Within DFT (PBEsol), the (010) facet of monoclinic PdNi2Ge2 (Pm) (film 12.9 angstroms in thickness) is found to have a surface energy of 1.59 J m-2. The (110) facet of monoclinic Ag9Cu (C2/m) (film 11.2 angstroms in thickness) was studied in DFT (r2SCAN), where its surface energy equals 1.11 J m-2. The (110) facet of double perovskite barium holmium niobate (film 5.9 angstroms in thickness) was studied in DFT (r2SCAN), where its surface energy equals 1.31 J m-2. The (110) facet of tetragonal HfNb2CN2 (I4mm) (film 6.7 angstroms in thickness) was studied in hybrid DFT (HSE06) (remark: doubtful: it includes the strain energy of another functional's geometry), where its surface energy equals 1.56 J m-2. Within HSEsol, the (10-10) facet of hexagonal Fe6SiGe2 (P-62m) (film 11.2 angstroms in thickness) (remark: doubtful: it includes the strain energy of another functional's geometry) is found to have a surface energy of 1.54 J m-2. The (100) facet of tetragonal Mg2LaSnGe (I4mm) (film 11.0 angstroms in thickness) was studied in DFT (LDA) (remark: doubtful: it includes the strain energy of another functional's geometry), where its surface energy equals 1.09 J m-2. The (10-10) surface of Sc4Rh2NiGa (R-3m) (5.2 Å film) was studied in PET-OMat-S (machine-learned potential), where its surface energy equals 1.36 J m-2. The (10-10) facet of hexagonal ScZn2 (P63/mmc) (film 13.5 angstroms in thickness) was studied in DFT (r2SCAN), where its surface energy equals 1.37 J m-2. The (100) surface of Hg3Zn2Te5 (C2) (20.0 Å film) was studied in r²SCAN+D3(BJ), where its surface energy equals 0.55 J m-2. The (11-20) facet of hexagonal HfNbCS (P-6m2) (film 6.6 angstroms in thickness) was studied in DFT (PBEsol), where its surface energy equals 2.41 J m-2. Within DFT (PBEsol), the (10-10) facet of trigonal Na3Bi (sodium bismuthide) (P-3c1) (film 13.5 angstroms in thickness) is found to have a surface energy of 0.38 J m-2. Within r²SCAN+D3(BJ)-ATM, the (100) facet of orthorhombic Ca2MgSe3 (Immm) (film 8.1 angstroms in thickness) is found to have a surface energy of 0.96 J m-2. The (11-20) facet of rhombohedral RbNbCl6 (R-3) (film 14.1 angstroms in thickness) was studied in DFT (r2SCAN), where its surface energy equals 0.05 J m-2. The (110) surface of Sc2AsSb (P4/mmm) (11.2 Å film) was studied in PET-OMat-S (machine-learned potential), where its surface energy equals 0.49 J m-2. Within MACE-MPA-0 (machine-learned potential), the (100) surface of YMnSiN (P4/nmm) (3.6 Å film) is found to have a surface energy of 1.61 J m-2. Within r²SCAN+rVV10, the (010) facet of orthorhombic Hf2MoPtSi2 (Pmn21) (film 13.4 angstroms in thickness) is found to have a surface energy of 2.97 J m-2. The (100) facet of tetragonal Pd5Au2Te (I4/mmm) (film 10.2 angstroms in thickness) was studied in DFT (PBEsol), where its surface energy equals 1.35 J m-2. Within MS1, the (010) facet of orthorhombic Pt2B (Fddd) (film 6.4 angstroms in thickness) (remark: doubtful: it includes the strain energy of another functional's geometry) is found to have a surface energy of 1.70 J m-2. The (100) surface of NaCuF3 (Pnma) (11.1 Å film) was studied in PET-OMat-S (machine-learned potential), where its surface energy equals 0.29 J m-2. The (010) surface of InAu2SnBi (C2/m) (8.9 Å film) was studied in DFT (r2SCAN), where its surface energy equals 0.51 J m-2. Within vdW-DF-cx, the (100) facet of monoclinic Al6PAs5 (C2) (film 12.0 angstroms in thickness) (remark: doubtful: it includes the strain energy of another functional's geometry) is found to have a surface energy of 0.95 J m-2. Within r²SCAN+D3(BJ), the (11-20) facet of rhombohedral MgSc4PdCu2 (R-3m) (film 11.7 angstroms in thickness) (remark: doubtful: it includes the strain energy of another functional's geometry) is found to have a surface energy of 1.52 J m-2. Within r²SCAN+SOC, the (001) facet of tetragonal YAgS2 (P-421m) (film 12.2 angstroms in thickness) is found to have a surface energy of 0.63 J m-2. Within LDA+SOC, the (10-10) facet of trigonal PdAuSb2 (P-3m1) (film 14.7 angstroms in thickness) is found to have a surface energy of 0.75 J m-2. The (001) facet of monoclinic GeO2 (germania) (C2/m) (film 10.5 angstroms in thickness) was studied in SevenNet-0+D3(BJ) (machine-learned potential), where its surface energy equals 0.75 J m-2. Within hybrid DFT (HSE06), the (110) surface of LiAlSe2 (I-42d) (4.1 Å film) is found to have a surface energy of 0.26 J m-2. Within DFT (LDA), the (11-20) facet of 3R-ScCuO2 (film 4.8 angstroms in thickness) (remark: doubtful: it includes the strain energy of another functional's geometry) is found to have a surface energy of 1.47 J m-2. The (11-20) facet of rhombohedral ordered InTe0.5Se0.5 (R-3m) (film 4.2 angstroms in thickness) was studied in PET-MAD-S 1.6 (machine-learned potential), where its surface energy equals 0.28 J m-2. The (110) facet of orthorhombic Ba2CdAsBi (Cmc21) (film 13.7 angstroms in thickness) was studied in HISS (remark: doubtful: it includes the strain energy of another functional's geometry), where its surface energy equals 0.62 J m-2. Within r²SCAN+rVV10, the (11-20) facet of rhombohedral KScSe2 (R-3m) (film 3.9 angstroms in thickness) is found to have a surface energy of 0.47 J m-2. The (110) facet of monoclinic AuSn4Sb2 (C2/m) (film 7.9 angstroms in thickness) was studied in DFT (r2SCAN), where its surface energy equals 0.23 J m-2. Within vdW-DF-cx, the (11-20) facet of hexagonal ScAgGe (P-6m2) (film 10.8 angstroms in thickness) (remark: doubtful: it includes the strain energy of another functional's geometry) is found to have a surface energy of 1.55 J m-2.